Simulation summary

When Zn at an interstitial site in rocksalt MgO (BTE-RTA at 300 K, neutral defect density of 1e20 cm^-3) is calculated with PBEsol (partly with r2SCAN force constants) + T-matrix and Boltzmann transport (remark: the same calculation in r2SCAN missed its lab check), the frequency below which phonons carry 50% of the heat is 5.7 THz and the phonon MFP at 50% thermal conductivity accumulation is 18 nm.

We ran HSE06-D3//r2SCAN+rVV10 on H2O2 adsorbed on bare wurtzite ZnO(10-10) (coverage 0.75 per nm², intact) and found that its adsorption energy (negative if bound) is -1.41 eV.

We ran PBEsol on HSE06 geometries on Mg on Zr's site next to Ti on Zr's site in monoclinic ZrO2 [P21/c] (charge -1, spin 1/2, about C1 symmetry, nucleus: Zr with 7 O at 2.06 to 2.26 Å, 2.26 Å from the atom with the most spin) (remark: this charge is never the stable one) and found that its ⁹¹Zr quadrupole coupling constant CQ is -29.5 MHz and its N↑ − N↓ in the atom's Voronoi cell is -0.011 electrons.

We ran DFT-r2SCAN on an O atom (bonded to 4 In; 3.27 Å from the defect) at an O vacancy (charge +2; the missing O was bonded to 4 In; nearest metals In at 2.1 Å, In at 2.2 Å, In at 2.5 Å, In at 2.7 Å and In at 3.0 Å) in amorphous InGaZnO_x (In/Ga/Zn molar ratio 10/1/1) (remark: such values missed their lab check; a learned potential made the glass; includes a lasting rearrangement of the glass) and found that its oxygen-17 quadrupolar coupling C_Q is 3.64 MHz and its EFG asymmetry parameter η is 0.37.

When a polar Pca2_1 ZrO2(001) slab between two NiAl(110) electrodes held at the same potential (MFM stack with abrupt interfaces, single-domain FE of 8 cation layers, CsCl-type NiAl strained to the FE lattice, P counted from nonpolar cubic fluorite) is calculated with LDA on r2SCAN+rVV10 geometries (remark: the same calculation in HSE06 missed its lab check; the electrode is strained by up to 7.8%; an electrode reconstructed), the Φn (P pointing toward the interface) is 0.94 eV.

When the gas-phase ligand exchange Ru(acac)2(CO)2 + BH3 → RuH(acac)(CO)2 + BH2OC(CH3)(CHC(CH3)(O)) (acac: acetylacetonate) is calculated with ωB97M-V//ωB97X-D3(BJ) (ωB97X-V for some structures) (remark: not checked against measurements), the enthalpy of the singlet transition state for step 1 of 2 relative to the separated reactants at 298 K is -19.4 kJ mol⁻¹.

When a pair made of a Ca atom occupying a Ga lattice site and a Mn atom occupying a Ga lattice site in wurtzite GaN (charge +1, spin 1, about Cs symmetry, nucleus: Mn with 4 N at 1.73 to 1.83 Å, part of the defect and with the most spin) is calculated with PBEsol on HSE06 geometries (remark: not checked against measurements), the nuclear quadrupole coupling constant of ⁵⁵Mn is 15.0 MHz.

When the gas-phase protolysis Ni(CH2CHCH2)Cp + HBr → NiCpBr + CH3CHCH2 is calculated with PW6B95-D3(BJ)//ωB97X-D3(BJ) (remark: the same calculation in ωB97M-V missed its lab check on transition metals' reaction enthalpies), the heat of reaction ΔH at 298 K is -93.6 kJ mol⁻¹.

When subsurface B migration toward the (100) surface of Rh (1.7 B atoms/nm², from the lowest-energy site at a depth of 2.15–4.3 Å to the lowest-energy site within 2.15 Å below the surface) is calculated with BEEF-vdW + harmonic transition-state theory on rescaled rev-vdW-DF2 geometries and vibrations (remark: not checked against measurements), the log₁₀ rate constant (s⁻¹) at 200 °C is -6.1, the log₁₀ rate constant (s⁻¹) at 300 °C is -2.7 and the log₁₀ rate constant (s⁻¹) at 400 °C is -0.3.

When the Si2Cl6* → SiCl2SiCl3* + Cl* elementary reaction on Si-terminated ZrSi2 ((021) facet, axes c < a < b) is calculated with harmonic transition-state theory on RPBE//rev-vdW-DF2 (remark: DFT didn't follow the whole path), the log₁₀(k_−1/s⁻¹), reverse step, per site with θ = 1 for each reacting adsorbate, T = 300 °C is -2.5 and the log10 γ at 300 °C, γ = reaction probability per gas-surface collision is -15.9.

When CH4 adsorbed on (111)-oriented, Ni/Si-terminated NiSi after prior adsorption of 5.2 CH3 per nm² (surface cell area 1.16 nm²) is calculated with rev-vdW-DF2, the adsorbate C–H bond length is 1.10 angstrom.

When a pair made of substitutional As and substitutional N in cubic diamond (C) (charge +1, spin 1/2, about Cs symmetry, nucleus: C with 4 C at 1.53 to 1.55 Å, 2.34 Å from the atom with the most spin) is calculated with DFT-HSE06, the ¹³C Fermi contact term a is 24.5 MHz, the b(¹³C) (where A∥ = a + 2b) is 2.41 MHz, the N↑ − N↓ in the atom's Voronoi cell is 0.021 electrons, the s-orbital spin population in the atom's PAW sphere is 0.003 electrons and the net p-electron spin within the atom's projector augmented-wave sphere is 0.010 electrons.

We ran DFT-r2SCAN on a Zn atom (bonded to 4 O; to 5 O without the defect; 2.55 Å from the defect) at interstitial H (charge -1; as a hydroxyl; nearest metals Zn at 2.5 Å, In at 2.7 Å, In at 2.9 Å, In at 2.9 Å and In at 3.1 Å) in In-Zn-O in the amorphous phase (In:Zn at. ratio 5:1) (remark: such values missed their lab check; a learned potential made the glass; it may ionize in a larger cell; metals trap two of the electrons, and in HSE06 such forms are almost never as stable as charge +1; includes a lasting rearrangement of the glass) and found that its ⁶⁷Zn C_Q is -21.6 MHz and its EFG asymmetry parameter η is 0.42.

We ran DFT-r2SCAN on a Zn atom (neighbours O at 1.93, 1.95 and 1.98 Å; H at 1.65 Å; nearest metal Zn at 2.77 Å; 1.65 Å from the defect) at interstitial H (charge -1; as H on metal; nearest metals Zn at 1.7 Å, In at 2.0 Å, Zn at 2.7 Å, In at 2.8 Å and Zn at 2.9 Å) in In-Zn-O in the amorphous phase (In:Zn at. ratio 1:2) (remark: not checked against measurements; a learned potential made the glass; usually not the lowest form at this charge; includes a lasting rearrangement of the glass; without the cell's charged background, about 0.2 eV higher per unit of positive charge; with the core hole its sign may differ) and found that its ΔEB(Zn 1s, initial state) with respect to the pristine-film Zn average is 0.36 eV and its initial-state Zn 1s core-level binding energy shift relative to the same atom in the defect-free structure is 0.21 eV.

We ran r2SCAN ΔSCF on a pair made of an Y atom occupying a Zr lattice site and H at an interstitial site in HfZrO4 [Pc, No. 7] (polar orthorhombic phase, Hf and Zr in alternate (001) planes, charge -2, atom: Hf with 1 H at 2.01 Å and 7 O at 2.02 to 2.26 Å, 2.0 Å from the defect) (remark: such values missed their lab check, which had only other elements; the frozen core may make Hf's shifts 10 to 20% too large) and found that its ΔEB(Hf 4f) relative to the perfect crystal is -0.56 eV, its Hf 4f BE shift due to initial-state effects, relative to the perfect lattice is -0.45 eV and its final-state relaxation contribution to the Hf 4f BE shift from the perfect-lattice value is -0.11 eV.

We ran transition-state theory on HSE06-D3(BJ)//r2SCAN+rVV10 on the etch step (*Ge)GeF3 + HF(g) → *GeH + GeF4(g) (HF breaking the last Ge-Ge back bond; once the site has reacted with 2 F2) on Ge(110) surface with each topmost Ge atom bonded to one F atom (1.36 nm² surface cell) (remark: r2SCAN+rVV10 missed its lab check on barriers) and found that its base-10 logarithm of the reaction rate in s⁻¹ per unoccupied site, starting from the gaseous reactant at 1 Torr and 25 °C is -30.2, its base-10 logarithm of the reaction rate in s⁻¹ per unoccupied site, starting from the gaseous reactant at 1 Torr and 250 °C is -16.0, its base-10 logarithm of the reaction rate in s⁻¹ per unoccupied site, starting from the gaseous reactant at 1 Torr and 600 °C is -8.4, its log10 of the forward rate constant (s⁻¹) at 25 °C, starting from the adsorbed reactant is -23.7 and its log10 of the forward rate constant (s⁻¹) at 250 °C, starting from the adsorbed reactant is -8.5.

We ran r2SCAN molecular dynamics on one impact of a neutral 25 eV Ar atom on AlN(0001) with 0.75 ML NH2 and 0.25 ML NH3 on top Al sites (incident along the normal, on a line that passes 0.88 Å from H 0.5 Å above the top and 0.77 Å from H 0.3 Å above the top, slab at 0 K) (remark: the total energy wasn't well conserved; one trajectory, not a mean) and found that its largest recoil energy imparted to any one nitrogen atom of the target is 4.22 eV, its largest recoil energy imparted to any one aluminum atom of the target is 11.03 eV and its largest recoil energy imparted to any one hydrogen atom of the target is 0.70 eV.

We ran PBEsol on r2SCAN geometries on vacancy-assisted Sc migration in NbSi2 [P6222, No. 180] (on the Nb sublattice, in a pair with one Nb vacancy) (remark: not checked against measurements) and found that its solute–vacancy binding energy (positive = attractive) is 0.13 eV.

We ran DFT-r2SCAN on an O atom (bonded to 1 In, 1 Ga and 2 Zn; 2.53 Å from the defect) at interstitial H (charge -1; as H on metal; nearest metals In at 1.8 Å, Zn at 1.9 Å, Ga at 2.7 Å, Zn at 2.8 Å and In at 3.6 Å) in amorphous InGaZnO_x (In/Ga/Zn molar ratio 2/1/2) (remark: such values missed their lab check; a learned potential made the glass; usually not the lowest form at this charge; includes a lasting rearrangement of the glass) and found that its oxygen-17 quadrupolar coupling C_Q is 2.26 MHz and its EFG asymmetry parameter η is 0.89.

We ran ωB97M-V/SMD//B3LYP-D4 on the aqueous cleavage of the Si-O bond of Si(OH)3-OH by HF2⁻ with NH4⁺ (associative reaction path, 1 M etchant as a preformed complex, 3 added explicit waters) (remark: this method missed its lab check) and found that its G_rel of the 1st intermediate (adduct, T = 25 °C, referenced to separated reactants) is 29.5 kJ mol⁻¹.

When the saddle point for the gas-phase SiF4 + HBr → SiBrF3 + HF protonolysis reaction (S = 0 pathway) is calculated with ωB97X-D3(BJ), the bond-forming H···F distance is 1.14 angstrom and the Mayer bond order between the bond-forming H and F atoms is 0.46.

We ran PBEsol on HSE06 geometries on an Ir atom occupying an In lattice site in bixbyite In2O3 [Ia-3, No. 206] (charge +2, spin 1, on the In site with 6 O at a mean 2.18 Å, about Ci symmetry, nucleus: Ir with 6 O at 1.90 to 2.02 Å, part of the defect and with the most spin) and found that its N↑ − N↓ in the atom's Voronoi cell is 1.040 electrons.

We ran HISS on near-interface Al_In plus F in an a-HfO2/a-In2O3 stack (d_int = 6.7 Å (in a-In2O3, from interface #1)) (remark: one site in one model; a metastable level in HSE06; the glass itself may hold the carrier; includes a wider rearrangement of the stack; involves a charge at which the stack's own anions bond to each other; the same calculation in HSE06 missed its lab check) and found that its (+1/0) charge transition level above the VBM of amorphous In2O3 is 2.78 eV.

When the band of the symmetric Mo-C stretch of CH2 bonded to C and two Mo (mixed with the skeletal bend at CH2 bonded to C and three Mo; one mode per cell) at the reacting site after the step Et* → CH2=CH2* + H* (earlier: Et is adsorbed alone) on clean Mo(110) (cell area 1.1 nm²) is calculated with rev-vdW-DF2 (remark: such values missed their lab check in r2SCAN+rVV10; the product may have lower forms), the harmonic frequency ω is 478 cm⁻¹.

When interstitial H in ZnTe [F-43m] (net spin 0 μB at charge +1 and 1 μB at charge 0) is calculated with HISS (remark: one charge is never the lowest (negative U); such values missed their lab check), the E(q = +1, Req of q = 0) − E(q = +1, Req of q = +1) is 0.82 eV, the Huang–Rhys factor S for relaxation in charge state +1 from the geometry of charge state 0 is 36, the effective phonon frequency ħΩ for charge state +1 in the +1/0 configuration coordinate diagram is 22 meV, the E(q = 0, Req of q = +1) − E(q = 0, Req of q = 0) is 0.80 eV, the Huang–Rhys factor S for relaxation in charge state 0 from the geometry of charge state +1 is 35 and the effective phonon frequency ħΩ for charge state 0 in the +1/0 configuration coordinate diagram is 22 meV.

When a pair made of a B atom occupying a Si lattice site and a Ge atom occupying a Si lattice site in 4H-SiC (4H polytype, charge 0, spin 1/2, on the hexagonal site of Si and the hexagonal site of Si, about C1 symmetry, nucleus: B with 3 C at 1.64 to 1.67 Å, part of the defect, 2.42 Å from the atom with the most spin) is calculated with r2SCAN on HSE06 geometries (remark: in a test radical the isotropic part was over 25% off the all-electron value), the isotropic hyperfine parameter a for ¹¹B is -5.56 MHz and the b(¹¹B) (A∥ = a + 2b) is 1.48 MHz.

We ran DD-PBE0 on HSE06 geometries on a Ni atom occupying a Si lattice site in Si2N2O [Cmc21, No. 36] (charge -2, spin 1, about C1 symmetry, nucleus: Ni with 1 O at 1.88 Å and 3 N at 1.93 to 1.96 Å, part of the defect and with the most spin) (remark: transition-metal guests' couplings missed their lab check; much of the isotropic part may be the PAW potential's error; the orbital term is left out, and may be large) and found that its ⁶¹Ni isotropic hyperfine coupling constant a_iso is 50.1 MHz.

We ran HSE06 on r2SCAN geometries on an O atom (bonded to 1 Ga and 3 Zn; 3.04 Å from the defect) at interstitial H (charge -1; as H on metal; nearest metals Zn at 1.7 Å, Zn at 1.9 Å, Zn at 2.0 Å, Zn at 3.1 Å and Zn at 3.4 Å) in amorphous InGaZnO_x (In/Ga/Zn molar ratio 1/3/6) (remark: such values missed their lab check; a learned potential made the glass; usually not the lowest form at this charge; includes a lasting rearrangement of the glass; the sign means little, as η is near 1) and found that its oxygen-17 quadrupolar coupling C_Q is -2.13 MHz.

We ran binary-encounter-Bethe (BEB) theory on G0W0 levels//ωB97X-D3(BJ) on gaseous MoOCl2 (name: dichlorooxomolybdenum) (remark: not checked against measurements) and found that its total ionisation cross section σ_ion for 10 eV electrons is 0.0224 Å², its total ionisation cross section σ_ion for 12 eV electrons is 0.239 Å², its total ionisation cross section σ_ion for 15 eV electrons is 1.72 Å², its total ionisation cross section σ_ion for 20 eV electrons is 4.84 Å², its total ionisation cross section σ_ion for 30 eV electrons is 8.86 Å² and its total ionisation cross section σ_ion for 50 eV electrons is 12.1 Å².

When the reaction OH* + NH3 → NH2* + H2O (surface group's replacement) on OH-covered a-InGaZnO4 with 6.9 OH sites per nm² (1.16 nm² supercell) is calculated with transition-state theory on r2SCAN+rVV10 (remark: not checked against measurements; a higher saddle may lie on the way; one patch of a glass that a learned potential made; the barrier may be largely the molecule's release from another site; the products lie above the transition state), the log_10 k(400 °C) for barrier crossing by the adsorbed reactant (k in s⁻¹) is 6.5.

We ran harmonic transition-state theory on rev-vdW-DF2 on SiI2CH3* dissociation into SiICH3* + I* on ScSi(010) (Sc/Si termination, c < a < b setting) (remark: this method missed its lab check on barriers; further bonds break past the saddle) and found that its base-10 logarithm of the forward reaction rate constant in s⁻¹ at 200 °C is 4.8, its base-10 logarithm of the forward reaction rate constant in s⁻¹ at 300 °C is 6.4 and its base-10 logarithm of the forward reaction rate constant in s⁻¹ at 400 °C is 7.5.

When vacancy-assisted Ni migration in RhAl [Pm-3m, No. 221] (on the Rh sublattice, in a pair with one Rh vacancy) is calculated with optB86b-vdW on r2SCAN geometries (remark: not checked against measurements; an upper bound; activation energies built on it missed their lab check), the migration energy for three-dimensional diffusion is 3.33 eV and the highest transition-state energy among the impurity hops, referenced to the ground-state impurity–vacancy complex is 2.73 eV.